Calculated properties

We ran r2SCAN+rVV10 on the etch step (*O)2SiF2 + CH3F(g) → (*O)SiF3 + *OCH3 (CH3F breaking the Si-O back bond; once the site has reacted with 1 HF) on amorphous SiO2 with 4.1 F per nm² (at the Si that starts bonded to F at 1.56, F at 1.57, O at 1.60 and O at 1.60 Å, whose 1.60 Å bond breaks, 1.45 nm² cell) (remark: one patch of a glass that a learned potential made; one site of one small amorphous model; the surface is metastable, as it has a lower form) and found that its new Si-F bond length in the product is 1.56 Å and its new O-C bond length in the product is 1.44 Å.